DFT results

the reaction hfac* → CHC(CF3)O* + CF3CO* on Rh(100), hfac: hexafluoroacetylacetonate | harmonic transition-state theory on rev-vdW-DF2 (remark: this method missed its lab check on barriers) | log10(kf/s⁻¹) at 200 °C 7.1 | log10(kf/s⁻¹) at 300 °C 8.2 | log10(kf/s⁻¹) at 400 °C 8.9 | log10 of the reverse rate constant in s⁻¹ at 300 °C, per site at unit coverages 2.9
dissociation of adsorbed N₂H₄ into adsorbed NH₂NH and H on CO-precovered Ir(111) (7.8 CO per nm²), slab area 1.03 × 10⁻¹⁴ cm² per cell | harmonic transition-state theory on RPBE//rev-vdW-DF2 (remark: the layer rearranges into a higher form than its reference, and a lower one may exist) | log10(kf/s⁻¹) at 200 °C 6.2 | log10(kf/s⁻¹) at 300 °C 7.4 | log10(kf/s⁻¹) at 400 °C 8.3 | log10 of the reverse rate constant in s⁻¹ at 300 °C, per site at unit coverages 6.3